Computed values

[HSE06 hybrid DFT] Sr2NiAu3Zn4 [Amm2]: V/N = 20.9 Å3/atom